tetragonal Pt2Zn [I4/mmm]
functional: phonons alone in r2SCAN, at 300 K
mean free path of electrons at 300 K in r2SCAN: 19.5 nm